compound & case & theory & remark & 0 K thermochemical threshold energy [eV] \\
\hline
the gas-phase dissociative ionization e⁻ + NHCl → NCl⁺ + H + 2 e⁻ & - & CCSD(T)//ωB97X-D3(BJ) & not checked against measurements & 14.05 \\
gas-phase ion-pair formation e⁻ + AsH(NMe2) → AsH⁻ + NMe2⁺ + e⁻ & - & ωB97M-V//ωB97X-D3(BJ) & not checked against measurements; a ground state's spin is unsure; the ion is taken intact, though it has a lower isomer & 10.12 \\
the gas-phase dissociative electron attachment e⁻ + AlCl(OH) → AlCl + OH⁻ & - & B2GP-PLYP-D3(BJ)//ωB97X-D3(BJ) & not checked against measurements & 1.68 \\
gas-phase dissociative ionization e⁻ + SbH2(OMe) → SbH2 + OCH3⁺ (rearranged) + 2 e⁻ & - & CCSD(T)//ωB97X-D3(BJ) & not checked against measurements & 9.93 \\
gas-phase DEA reaction MoSCl$_{2}$ + e⁻ → MoCl$_{2}$ + S⁻ & - & ωB97M-V//ωB97X-D3(BJ) & not checked against measurements; unsure, as CCSD(T) disagrees & 2.28 \\
reaction GaCl$_{3}$(C$_{2}$H$_{4}$)(g) + e⁻ → GaCl$_{2}$(C$_{2}$H$_{4}$)⁺(g) + Cl⁻(g) + e⁻ & - & B2GP-PLYP-D3(BJ)//ωB97X-D3(BJ) & not checked against measurements & 7.69 \\
the gas-phase dissociative electron attachment e⁻ + BH2(OMe) → BH2 + OCH3⁻ & - & CCSD(T)//ωB97X-D3(BJ) & not checked against measurements & 4.49 \\
gas-phase ion-pair formation e⁻ + GaMe(iBu) → Ga(iBu)⁺ + CH3⁻ + e⁻ & - & ωB97M-V//ωB97X-D3(BJ) & not checked against measurements & 8.58 \\
gas-phase dissociative electron attachment e⁻ + Al(NEt2) → Al⁻ + NEt2 & - & ωB97M-V//ωB97X-D3(BJ) & not checked against measurements & 3.42 \\
gas-phase dissociative ionization e⁻ + BBr3(thf) → BBr3 + THF⁺ + 2 e⁻ & thf: tetrahydrofuran & r²SCAN-D4//ωB97X-D3(BJ) & not checked against measurements & 9.67 \\
reaction CCl$_{2}$I(g) + e⁻ → CCl$_{2}$⁺(g) + I⁻(g) + e⁻ & - & ωB97M-V//ωB97X-D3(BJ) & not checked against measurements & 7.75 \\
reaction CoOF(g) + e⁻ → CoO⁺(g) + F(g) + 2e⁻ & - & CCSD(T)//ωB97X-D3(BJ) & not checked against measurements; some of this molecule's thresholds have a large triples correction & 13.75 \\